Calculated properties

| Compound | Case | Theory | Remark | Schottky barrier for electrons ΦBn (P away from the contact) [eV] | Electron barrier height for polarization directed toward the interface [eV] | Hole Schottky barrier height with polarization pointing away from the interface [eV] | Hole barrier height for polarization directed toward the interface [eV] |
|---|---|---|---|---|---|---|---|
| a shorted capacitor of wurtzite Al0.67Sc0.33N (0001) between Pt(111) electrodes | 8 cation planes thick, ordered alloy with zigzag chains of the rarer cation, fcc Pt strained to fit the film, abrupt single-domain model, with 1/3 H added for each outermost cation at its top interface, polarized toward the top interface | TASK on r²SCAN+rVV10 geometries | the same calculation in HSE06 missed its lab check | 2.37 | 2.65 | 1.62 | 1.34 |
| wurtzite Al0.67Sc0.33N(0001) film sandwiched between two Al(111) electrodes under short-circuit boundary conditions | thickness 12 cation planes, cation-ordered alloy (zigzag chains of the less abundant cation), fcc-Al strained in plane to the ferroelectric, atomically sharp interfaces, monodomain | TASK on r²SCAN+rVV10 geometries | the same calculation in HSE06 missed its lab check; an electrode reconstructed | 1.22 | 1.48 | 2.74 | 2.49 |
| short-circuited W(110)/Hf0.5Zr0.5O2(001)/W(110) capacitor with a polar Pca2_1 film | 8 cation planes thick, ordered alloy, bcc W strained to fit the film, abrupt single-domain model, polarization counted from cubic fluorite, with Ta in place of all the outermost cations and 1/2 O added for each outermost cation at its top interface, polarized away from the top interface | LDA on r²SCAN+rVV10 geometries | the same calculation in HSE06 missed its lab check | 1.65 | 1.64 | 2.38 | 2.40 |
| short-circuited Mo(110)/Hf0.5Zr0.5O2(001)/Mo(110) capacitor with a polar Pca2_1 film | 8 cation planes thick, ordered alloy, bcc Mo strained to fit the film, abrupt single-domain model, polarization counted from cubic fluorite, with 1/2 O removed for each outermost cation at its top interface, polarized away from the top interface | RPBE on r²SCAN+rVV10 geometries | the same calculation in HSE06 missed its lab check | 1.32 | 1.28 | 2.84 | 2.88 |
| short-circuited VN(111)/wz-Al0.67Sc0.33N(0001)/VN(111) heterostructure with each electrode terminated by its V plane | 8 cation layers thick, ordered alloy with minority cations in zigzag chains, rock-salt VN strained to match the film, abrupt interfaces, single domain | RPBE on r²SCAN+rVV10 geometries | the same calculation in HSE06 missed its lab check; an electrode reconstructed | 0.67 | 1.40 | 2.31 | 1.58 |
| short-circuited thin-film capacitor of (001)-oriented P4mm PbTiO3 contacted by the RuO2 planes of two SrRuO3(001) electrodes | thickness 25 cation planes, terminated by PbO, SrRuO3 in the cubic perovskite structure strained to match the ferroelectric, abrupt junctions, single-domain state | LDA on r²SCAN+rVV10 geometries | the same calculation in HSE06 missed its lab check; carriers spilled into the film in r2SCAN+rVV10, so barriers and fields reflect a pinned band edge, not the interface | 1.00 | -0.16 | 0.60 | 1.76 |
| short-circuited TiN(111)/wz-AlN(0001)/TiN(111) heterostructure with each electrode terminated by its Ti plane | 12-cation-layer monodomain film, abrupt interfaces, NaCl-type TiN strained to match | TASK on r²SCAN+rVV10 geometries | the same calculation in HSE06 missed its lab check; sensitive to spin | 2.72 | 3.25 | 3.30 | 2.76 |
| wurtzite AlN(0001) thin film sandwiched between IrAl(110) electrodes under short-circuit conditions | monodomain ferroelectric 8 cation layers thick, CsCl-type IrAl constrained to its in-plane lattice, abrupt interfaces | RPBE on r²SCAN+rVV10 geometries | the same calculation in HSE06 missed its lab check; the electrode is strained by up to 5.8%; sensitive to the k-mesh | 2.65 | 2.68 | 1.69 | 1.66 |
| wurtzite Al0.67Sc0.33N(0001) film sandwiched between two Mo(110) electrodes under short-circuit boundary conditions | t = 10 cation layers, ordered zigzag chains of minority cations, bcc Mo strained to film, monodomain, abrupt interfaces | LDA on r²SCAN+rVV10 geometries | the same calculation in HSE06 missed its lab check | 0.76 | 1.12 | 2.03 | 1.68 |
| a shorted capacitor of tetragonal (P4mm) KNbO3 (001) between Al(001) electrodes | 16 cation planes thick, ending in NbO2 below and KO above, fcc Al strained to fit the film, abrupt single-domain model, polarized away from the top interface | PBEsol with a finer k-mesh on r²SCAN+rVV10 geometries | the same calculation in HSE06 missed its lab check; an electrode reconstructed; sensitive to the k-mesh; carriers spilled into the film in r2SCAN+rVV10, so barriers and fields reflect a pinned band edge, not the interface | 0.02 | -0.38 | 1.52 | 1.93 |
| a shorted capacitor of tetragonal (P4mm) PbTiO3 (001) between MoO2-ended SrMoO3(001) electrodes | 17 cation planes thick, ending in PbO, cubic perovskite SrMoO3 strained to fit the film, abrupt single-domain model | LDA on r²SCAN+rVV10 geometries | the same calculation in HSE06 missed its lab check; sensitive to the k-mesh; carriers spilled into the film in r2SCAN+rVV10, so barriers and fields reflect a pinned band edge, not the interface | 0.22 | -0.60 | 1.36 | 2.18 |
| a shorted capacitor of tetragonal (P4mm) BaTiO3 (001) between RuO2-ended SrRuO3(001) electrodes | 17 cation planes thick, ending in BaO, cubic perovskite SrRuO3 strained to fit the film, abrupt single-domain model, with Sr in place of all the outermost cations at its top interface, polarized away from the top interface | PBEsol with a finer k-mesh on r²SCAN+rVV10 geometries | the same calculation in HSE06 missed its lab check; sensitive to spin; a band edge may be pinned at the Fermi level | 0.85 | 0.12 | 0.95 | 1.68 |